ordered Mg0.75Cd0.25O (space group Cmmm, orthorhombic) / HSE06 / bulk modulus: 159 GPa
Sb2SrV (space group R-3m, rhombohedral) / revTPSS (remark: doubtful: it includes the strain energy of another functional's geometry) / formation energy: -0.38 eV/atom